{"compound": "single Ru adatom at a type-A step edge (square microfacet) of Ru(0001) with every third edge atom replaced by Zn", "method": "GGA-PBEsol", "remark": "the same calculation in r2SCAN+rVV10 missed its lab check on barriers; the adatom is metastable, as it's lower once it enters or rearranges the surface; the added element's arrangement is assumed", "upper-terrace diffusion barrier (hopping) [eV]": 0.851, "migration barrier along the step bottom, by hopping [eV]": 1.744, "downhill hopping barrier across the step, from the upper edge [eV]": 1.069, "Ehrlich–Schwöbel barrier via hopping (saddle-point energy at the step minus that on the terrace) [eV]": 0.542, "exchange barrier for interlayer transport down the step, measured from the upper-edge site [eV]": 0.520, "ΔEES for the exchange mechanism, ETS(descent) − ETS(terrace) [eV]": -0.006}